According to SevenNet-0 (machine-learned potential), Zr₃TaNb₈ in R3m, #160 has a lowest zone-center optical phonon frequency (negative if imaginary) of 48.21 cm^-1.